First-principles data

Crystal  Symmetry  Functional  Remark  Heat of formation [eV/atom]
Nb<sub>4</sub>Zn<sub>3</sub>Al<sub>6</sub>Si<sub>3</sub> (niobium zinc aluminum silicide)  Pmm2  PW91  doubtful: it includes the strain energy of another functional's geometry  -0.3